Computed values

crystal & space group & case & functional & density of states within about 0.4 eV of the Fermi level [states/eV per atom] \\
\hline
ordered Si$_{0.5}$Ge$_{0.125}$Sn$_{0.375}$ & Cmm2 & neutral silicon vacancy (next to 1 Ge, 2 Si and 1 Sn), 32-atom simulation cell & HSE03 & 0.178 \\
WP2 & Cmc21 & Al substituting for W, 8.33% Al & DFT (PBEsol) & 0.220 \\
TiTa6W & Pm-3 & Zr substituting for W, 1 in 4 & r²SCAN+SOC & 0.942 \\
Sn5Ge7 & P3 & Bi substituting for Sn (next to 1 Ge and 3 Sn), 1 in 15 & r2SCAN meta-GGA & 0.181 \\
LaYRu$_2$Si$_2$ & P4mm & strontium substitutional on lanthanum, doped with 25% strontium & MGGAC & 0.580 \\
Sr2Pd4GeAs3 & P-4m2 & neutral Sr vacancy, 30-atom cell & r²SCAN+rVV10 & 0.507 \\
BaNi$_2$Si & P6$_3$/mmc & neutral nickel vacancy, 32-atom simulation cell & DFT-LDA & 0.719 \\
AgCu$_2$I$_4$ & I$\bar{4}$ & - & r2SCAN meta-GGA & 0.767 \\
Pt3Cu16Au2Zn3 & C2 & far pair & HSE06 hybrid DFT & 0.253 \\
PtAu$_3$ & Pmm2 & zinc substitutional on platinum, 1 in every 8 substituted & r2SCAN meta-GGA & 0.360 \\
MgIrZn & Imma & Au substituting for Ir, 12.5% Au & r²SCAN+D3(BJ) & 0.435 \\
Ir2Al3 & P-3m1 & neutral Ir interstitial, 45-atom cell & DFT (PBEsol) & 0.440 \\
PtNiAl$_3$ & P3m1 & - & optB88-vdW & 0.229 \\
pyrite-type ruthenium dioxide & - & silver substitutional on ruthenium, 1 in every 8 substituted & AM05 & 0.572 \\
HfTi$_5$N$_6$ & P4/mmm & sulfur substitutional on nitrogen (site 3 of 4), 1 in every 24 substituted & DFT (PBEsol) & 0.408 \\
Pd$_2$Si (palladium silicide) & P31m & tungsten substitutional on silicon (site 2 of 2), 1 in every 9 substituted & optB88-vdW & 0.250 \\